| compound | case | theory | remark | density of atomic contacts across the interface between film-side Zr and electrode-side Re [per nm²] | minimum Zr(film)–Re(electrode) interatomic distance d_min [Å] | avg. contact length, film Zr to electrode Re [Å] |
|---|---|---|---|---|---|---|
| a shorted capacitor of polar (Pca21) Hf0.5Zr0.5O2 (001) between Re(0001) electrodes | 8 cation planes thick, ordered alloy, hcp Re strained to fit the film, abrupt single-domain model, polarization counted from cubic fluorite, at the interface that the polarization points toward | r2SCAN+rVV10 | not checked against measurements; the electrode is strained by up to 5.5% | 15.1 | 2.88 | 3.22 |